Computed values

C2Sc (C2/c); PBEsol; incompressibility 114 GPa
Co6PdPtZr8 (P2/m); EAM (force field); incompressibility 137 GPa
S3SiSr (Pm-3m); MACE-MPA-0 (machine-learned potential); incompressibility 69 GPa
As2In4NP (P-4m2); PBEsol; incompressibility 70 GPa